Calculations on bis(diethylamino)silane adsorbed on a full inhibitor layer of (dimethylamino)trimethylsilane (bound by SiMe3(NMe2) → SiC5H14N* + ½ H2; 2.0 per nm²), less one molecule per cell, on bare tungsten(110) (1.48 nm² of surface per supercell) with r²SCAN+rVV10 yield a closest approach of the molecule's H to any surface W atom of 1.82 angstrom, a closest approach of the molecule's Si to any surface W atom of 2.49 angstrom, a Δz of the precursor's Si from the undisturbed layer's top heavy atom, positive above it of -2.7 angstrom and a total Bader charge of the adsorbed molecule of -0.73 e.